Calculated properties

BaAu4As3 (P4/mmm, tetragonal) by r2SCAN => DOS(E_F) (with SOC) 0.28 per eV per atom
Zn2GeSe4 (I-4) by r2SCAN => NN Ge–Se separation 2.38 Å, NN Zn–Se separation 2.46 Å